Computed values

Calculations on a film of rhombohedral Bi$_2$Te$_2$Se (0001) on hexagonal Li$_3$N (10$\bar{1}$0) with r²SCAN+rVV10 yield a work of separation (WoS) of 0.53 J/m^2, a shortest film–substrate distance of 2.89 Å and an interface dipole of 1.83 eV.